{"formula": "gas-phase reaction BeEt2 → BeEt + Et", "xc": "a collision-limit estimate on ωB97M(2)//PBE0-D3(BJ)", "remark": "not checked against measurements", "log10 of an upper bound on the high-pressure rate constant in s⁻¹ (200 °C)": -20.5, "log10 of an upper bound on the high-pressure rate constant in s⁻¹ (300 °C)": -13.5, "log10 of an upper bound on the high-pressure rate constant in s⁻¹ (400 °C)": -8.6}
{"formula": "GaAs (gallium(III) arsenide)", "sg": "F-43m", "case": "ordered substitutional alloy with Sb occupying 1/8 of the As sites, neutral Ga8As7Sb supercell, space group F-43m, (111)[11-2] shear, all other stress components relaxed", "xc": "DFT-r2SCAN", "true shear stress (at 1.4% shear strain) [GPa]": 0.51, "true shear stress (at 3.5% shear strain) [GPa]": 1.24, "true shear stress (at 7% shear strain) [GPa]": 2.32, "true shear stress (at 10.5% shear strain) [GPa]": 3.26, "true shear stress (at 14% shear strain) [GPa]": 4.04, "true shear stress (at 17.5% shear strain) [GPa]": 4.68}
{"formula": "amorphous HfO2 on amorphous InGaZn4O7", "case": "O atom (bonded to 3 Zn at 1.95 to 2.13 Å and 1 In at 2.18 Å; 5.5 Å into the amorphous InGaZn4O7 from the interface) in a stack", "xc": "HSE06 ΔSCF", "remark": "atoms' shifts narrowly missed their lab check; one small model of the interface", "core-level O 1s binding-energy shift (relative to the mean line inside the amorphous InGaZn4O7) [eV]": 0.04}
{"formula": "a-InGaZnO (In:Ga:Zn = 1:3:2)", "case": "Ga atom (bonded to 5 O; to 4 O without the defect; 3.05 Å from the defect) at interstitial H (charge -1; as a hydroxyl; nearest metals Ga at 2.4 Å, Ga at 2.4 Å, In at 2.6 Å, In at 2.6 Å and Ga at 3.0 Å)", "xc": "DFT-r2SCAN", "remark": "such values missed their lab check; a learned potential made the glass; it may ionize in a larger cell; metals trap two of the electrons, and in HSE06 such forms are almost never as stable as charge +1", "quadrupole coupling C_Q of ⁷¹Ga [MHz]": 21.6, "field-gradient asymmetry η": 0.85}
{"formula": "a free-standing (001) film of 8 cation layers cut from polar orthorhombic (Pca21) Hf0.5Zr0.5O2", "case": "polar axis c, Hf and Zr in alternate planes, with 2 H2O taken up on each face per 26 Å² cell, faces named by its polarization as cut", "xc": "r2SCAN+rVV10", "remark": "not checked against measurements; the film left that phase as it relaxed, and what it became depends on the search", "effective coordination number in cation layer 7 (counted from the polarization's positive face)": 6.7, "effective coordination number in cation layer 8 (counted from the polarization's positive face)": 6.7}
{"formula": "a free-standing (111) film of 5 cation layers cut from monoclinic (P21/c) ZrO2", "case": "with 1 × (O replaced by 2 Cl) on each face per 49 Å² cell", "xc": "r2SCAN+rVV10", "remark": "the same calculation in HSE06 missed its lab check; the k-mesh can miss a band edge", "ionisation energy (from the bulk band edge, face with the higher vacuum level) [eV]": 8.58, "ionisation energy (from the bulk band edge, face with the lower vacuum level) [eV]": 8.21}
{"formula": "gas-phase dissociative ionization e⁻ + GeMe3(OH) → GeMe3 + OH⁺ + 2 e⁻", "xc": "CCSD(T)//ωB97X-D3(BJ)", "remark": "not checked against measurements", "thermochemical threshold energy at 0 K [eV]": 17.56}
{"formula": "ZnS (zinc(II) sulfide)", "sg": "F-43m", "case": "90° partial dislocation of Shockley type, b = 1/6⟨112⟩, ξ ∥ ⟨110⟩, (111) glide plane, most favourable core geometry identified, periodic array of dipoles with cores spaced 18 Å", "xc": "DFT-r2SCAN", "remark": "not checked against measurements", "shortest Zn-S bond (at the S core) [Å]": 2.23, "longest Zn-S bond (at the S core) [Å]": 2.48}
{"formula": "a-InGaZnO (In:Ga:Zn = 1:1:4)", "case": "In atom (bonded to 5 O; 3.75 Å from the defect) at an O vacancy holding one H (charge +1; as H on metal; the missing O was bonded to 4 Zn; nearest metals Zn at 2.1 Å, Zn at 2.3 Å, Zn at 2.4 Å, Zn at 2.6 Å and Zn at 3.3 Å)", "xc": "DFT-r2SCAN", "remark": "not checked against measurements; a learned potential made the glass; includes a lasting rearrangement of the glass; without the cell's charged background, about 0.2 eV higher per unit of positive charge; with the core hole its sign may differ", "initial-state In 1s binding-energy shift (relative to its element's mean in the defect-free film) [eV]": 0.19, "initial-state In 1s binding-energy shift (relative to the same atom without the defect) [eV]": 0.11}
{"formula": "the gas-phase dissociation SiH(OMe)⁺ → Si(OMe)⁺ + H", "xc": "ωB97M-V//ωB97X-D3(BJ)", "remark": "not checked against measurements", "dissociation energy at 0 K [eV]": 0.81}
{"formula": "zinc-blende GaSb", "sg": "F-43m", "case": "interstitial Ru", "xc": "r2SCAN+rVV10 with HSE06 band edges", "remark": "an unsure finite-size correction; a lower state may be missing; the guest may have taken a host atom's site; such peaks were too low in GaN", "emission peak if radiative (electron capture at charge +1) [eV]": 0.49}
{"formula": "MgSiO3 with an amorphous structure", "case": "one H2 molecule, deepest energy well in a single cell, centered 2.13 Å from the closest atom of the undisturbed matrix, with a closest contact of 2.09 Å between H and Mg", "xc": "PBE0-D3(BJ) on r2SCAN+rVV10 geometries", "remark": "not checked against measurements; a learned potential made the glass", "solution energy (from the free gas, negative if bound) [eV]": -0.13}
{"formula": "bare TiN(100)", "case": "reaction C2H3O2* → C2H3O* + O* at a full inhibitor layer of acetic acid (bound by AcOH → C2H3O2* + ½ H2; 5.6 per nm²), 1.78 nm² cell", "xc": "transition-state theory on optB88-vdW//r2SCAN+rVV10", "remark": "r2SCAN+rVV10 missed its lab check on layers' densities and losses", "log10 of the rate constant of the forward reaction in s⁻¹ (250 °C)": -7.6}
{"formula": "(0001) face of ruthenium with 25% of its hcp hollows filled by oxygen in a 2×2 superstructure", "case": "surface Ru atom (bonded to O and 9 Ru, and to Zr of the adsorbate; 1.2 Å below the adsorbate-free surface's top heavy atom) beside intact adsorbed ZrCl4, surface coverage 0.99 nm⁻²", "xc": "r2SCAN on r2SCAN+rVV10 geometries", "Bader charge of Ru (ground state) [e]": -0.04, "Bader charge of Ru (with the core hole, counting its charge) [e]": -0.32}
{"formula": "HF-mediated Ga–P bond scission in the GaP model cluster Ga(OH)2(H2O)-PH2 in water", "case": "1 further explicit water, etchant at 1 mol/L, a path on which the metal first binds the new group", "xc": "LC-ωPBE-D3(BJ)/SMD//B3LYP-D4", "remark": "this method missed its lab check; includes the metal's uptake of water; the metal may hold too few waters", "Gibbs energy of the reactant complex relative to the separated reactants (25 °C) [kJ/mol]": -8.3, "Gibbs energy of the first transition state relative to the separated reactants (Ga-F forms and 2 H transfers, 25 °C) [kJ/mol]": 28.8, "Gibbs energy of the first intermediate relative to the separated reactants (with the bond whole and a new group other than water on the metal, 25 °C) [kJ/mol]": -24.6, "Gibbs energy of the second transition state relative to the separated reactants (3 H transfers, 25 °C) [kJ/mol]": 30.4, "Gibbs energy of the second intermediate relative to the separated reactants (with the bond whole and a new group other than water on the metal, 25 °C) [kJ/mol]": -11.7, "Gibbs energy of the product complex relative to the separated reactants (25 °C) [kJ/mol]": -19.9}
{"formula": "SiO2 (amorphous, dried, strained exposed Si, 1.4 free OH/nm²)", "case": "reaction O-H* + GeH4 → O-GeH3* + H2, supercell area of 1.45 nm²", "xc": "ωB97M-V//r2SCAN+rVV10", "remark": "r2SCAN+rVV10 missed its lab check on barriers; one patch of a glass that a learned potential made; the slab has a lower form", "activation barrier (from the adsorbed state) [eV]": 2.06, "transition-state energy (relative to the separated reactants) [eV]": 1.71}
{"formula": "C at the coincidence interface of Ir(111) with O-terminated α-quartz SiO2(0001)", "case": "one solute atom per 0.83 nm², matched at 13:4 surface cells, rotated by 13.9°, SiO2 strained by -0.4% and -0.4%", "xc": "DFT-r2SCAN", "remark": "this method missed its lab check; an idealized interface, with no sites tried inside the SiO2; the partner has distorted; a lower, rearranged form isn't counted; the fracture surfaces are metastable; the bare oxygen-rich face may have a lower form", "Rice-Wang change in the work of separation per solute atom (negative if embrittling) (solute on the Ir fracture surface) [eV]": -0.10, "change in the work of separation per area (solute on the Ir fracture surface) [J/m²]": -0.02}
{"formula": "amorphous InGaZnO4 (cooled at 270 K/ps)", "case": "Ga atom (bonded to 4 O; 3.40 Å from the defect) at interstitial H (charge +1; as a hydroxyl; nearest metals Ga at 2.5 Å, Zn at 2.5 Å, Ga at 2.7 Å, Ga at 3.4 Å and In at 3.4 Å)", "xc": "LAK on r2SCAN geometries", "remark": "such values missed their lab check; a learned potential made the glass", "quadrupole coupling C_Q of ⁷¹Ga [MHz]": -19.8}
{"formula": "an adlayer of atomic Si on Si-terminated hexagonal MoSi2(10-11)", "case": "1.07 nm² cell", "xc": "rev-vdW-DF2", "remark": "not checked against measurements", "mean formation energy per adsorbate (0.9 per nm², against SiH4(g) and H2(g)) [eV]": -0.61, "mean formation energy per adsorbate (3.7 per nm², against SiH4(g) and H2(g)) [eV]": -0.49, "mean formation energy per adsorbate (5.6 per nm², against SiH4(g) and H2(g)) [eV]": -0.35, "mean formation energy per adsorbate (7.5 per nm², against SiH4(g) and H2(g)) [eV]": -0.27, "mean formation energy per adsorbate (9.4 per nm², against SiH4(g) and H2(g)) [eV]": -0.25, "mean formation energy per adsorbate (11.2 per nm², against SiH4(g) and H2(g)) [eV]": -0.23}
{"formula": "ionization of [TaCl(OH)4(H2O)] in water to its conjugate base [TaOCl(OH)3(H2O)]⁻ and H⁺", "xc": "LC-ωPBE-D3(BJ)/SMD//B3LYP-D4 with no outer waters and a literature proton hydration energy", "remark": "the same calculation in ωB97M-V/SMD missed its lab check; the method's mean absolute error on like measurements is 4.1 log units", "pKa at 25 °C": 6.1}
{"formula": "perovskite-phase SrTiO3 with La occupying 1 of the Sr sites and Al occupying 1 of the Ti sites in 4 formula units", "case": "lowest arrangement found, (111) film at +2% biaxial strain, space group P1, pseudocubic axes a ≤ b ≤ c, single domain at 0 K and fixed strain", "xc": "r2SCAN+rVV10 with PBEsol's Born charges and ε∞", "remark": "this method missed its lab check; functionals disagree on how polar it is; for one orientation of the dopants; seems to include a switch that may be irreversible; the cell is polar, so this may be a frozen ferroelectric's response; omits the quantum motion that keeps real SrTiO3 non-polar", "permittivity between fields of ±1 MV/cm (normal to the film)": 129, "polarization induced by 1 MV/cm (normal to the film, in the stiffer sense) [μC/cm²]": 8.32, "energy density stored at 1 MV/cm (normal to the film, in the stiffer sense) [J/cm³]": 4.07}
{"formula": "H at the asymmetric 104° grain boundary (2 -3 5)/(-1 0 -1) in MnP-type NiSi", "case": "lowest-energy structure located, 3.16 solutes per nm²", "xc": "DFT-r2SCAN", "remark": "not checked against measurements; the solute changed the boundary's structure; may depend on the cell's size", "segregation energy from its most stable site in bulk NiSi (negative if bound) (mean per solute atom) [eV]": -0.69}
{"formula": "PH3 adsorbed on the clean Ni(111) surface", "case": "coverage 1.20 per nm², reacted: split into PH (on Ni) and 2 × H (on Ni), 2 P-H bonds opened", "xc": "vdW-DF2", "remark": "the same calculation in r2SCAN+rVV10 missed its lab check; other products may be lower", "reactive adsorption energy from the gas (negative if exothermic) [eV]": -1.32}
{"formula": "non-crystalline Ga-Zn oxide of metal composition Ga:Zn = 1:2", "case": "O atom (bonded to 2 Ga and 1 Zn; 2.28 Å from the defect) at an O vacancy (charge +2; the missing O was bonded to 2 Ga and 2 Zn; nearest metals Ga at 2.1 Å, Zn at 2.4 Å, Zn at 2.8 Å, Ga at 3.0 Å and Zn at 3.4 Å)", "xc": "DFT-r2SCAN", "remark": "such values missed their lab check; a learned potential made the glass; includes a lasting rearrangement of the glass", "quadrupole coupling C_Q of ¹⁷O [MHz]": 5.61, "field-gradient asymmetry η": 0.64}